Computed values

Within GFN1-xTB (tight binding), ZrSi5N8 (I-4) (remark: doubtful: the cell is unstable against strain in DFT) is found to have a bulk modulus of 194 GPa.
LiAlFe4Se8 (lithium aluminum iron selenide) (F-43m, no. 216) was studied in SevenNet-l3i5 (machine-learned potential), where its bulk modulus equals 71 GPa.
Within LDA, yttrium monoselenide (Fm-3m, no. 225) (lattice fixed to that of YS) is found to have a bulk modulus of 159 GPa. In experiments on unstrained YSe (Fm-3m), the bulk modulus is 82 GPa.
the Fe-Co-Ni compound Fe3Co2Ni (P4/mmm, no. 123) was studied in EAM (force field), where its bulk modulus equals 166 GPa.
Ga2In4NAs5 (C2, no. 5) was studied in PET-OMat-S (machine-learned potential), where its bulk modulus equals 58 GPa.
Al2NP (P3m1, no. 156) was studied in PET-MAD-S 1.6 (machine-learned potential), where its bulk modulus equals 123 GPa.
ordered IrGe0.5Si0.5 (Pmn21, no. 31) was studied in SevenNet-l3i5 (machine-learned potential), where its bulk modulus equals 172 GPa.
Within MACE-MPA-0 (machine-learned potential), the Au-Sn compound AuSn (Pm-3m, no. 221) is found to have a bulk modulus of 68 GPa.
TiWAl6 (P4/mmm) was studied in PET-OMAD-S (machine-learned potential), where its bulk modulus equals 125 GPa.
Within PET-OMat-S (machine-learned potential), TaVC2 (P-6m2) is found to have a bulk modulus of 232 GPa.
Within LDA, trigonal lithium niobate is found to have a bulk modulus of 127 GPa. Measurements on it find a bulk modulus of 117.38 GPa (trigonal, single crystal, 298 K, Hill average of single-crystal constants, adiabatic, ultrasonic pulse).
Mn2FePtCu4 (Pmm2) was studied in MACE-MPA-0 (machine-learned potential), where its bulk modulus equals 146 GPa.
Within SevenNet-l3i5 (machine-learned potential), YGa4AlN6 (Cm) is found to have a bulk modulus of 154 GPa.
Within SevenNet-0 (machine-learned potential), Ca3In2P4 (Pnnm) is found to have a bulk modulus of 53 GPa.
Within PET-MAD-S 1.6 (machine-learned potential), simple cubic tin is found to have a bulk modulus of 45 GPa. When Sn (β, I41/amd) is measured, the bulk modulus is 58 GPa.
Within PET-OMat-S (machine-learned potential), Cs5AgSe3 (cesium silver selenide) (P-62m, no. 189) is found to have a bulk modulus of 11 GPa.
Within GGA-PBEsol, ordered AlAs0.5Sb0.5 (P-4m2, no. 115) is found to have a bulk modulus of 62 GPa.
the Nb-V-Ru compound Nb3V3Ru2 (R3m, no. 160) was studied in PET-OMat-S (machine-learned potential), where its bulk modulus equals 210 GPa.
Within PET-MAD-S 1.6 (machine-learned potential), Y3AlP4 (yttrium aluminum phosphide) (Pm-3m, no. 221) is found to have a bulk modulus of 80 GPa.
BaMgS2 (R-3m) was studied in GGA-PBE, where its bulk modulus equals 53 GPa.
Within SevenNet-l3i5 (machine-learned potential), Be2Hg2S3Se (P3m1, no. 156) is found to have a bulk modulus of 60 GPa.
zircon-type BTaO4 was studied in MACE-MPA-0 (machine-learned potential), where its bulk modulus equals 262 GPa.
Within MACE-MPA-0 (machine-learned potential), ordered Ba0.5Ca0.5Al4 (Cmmm, no. 65) is found to have a bulk modulus of 54 GPa.
NaCl-type cadmium sulphide was studied in PBE+D3(BJ), where its bulk modulus equals 82 GPa. Experiment gives CdS (wurtzite, P63mc) a bulk modulus of 62.7 GPa.